Calculated properties

[DFT-r2SCAN] layered lithium niobite (0001) surface: VBM depth below vacuum = 1.3 eV
[DFT-r2SCAN] Cu1 Na1 Pt1 (Imma, #74): bulk modulus K = 102 GPa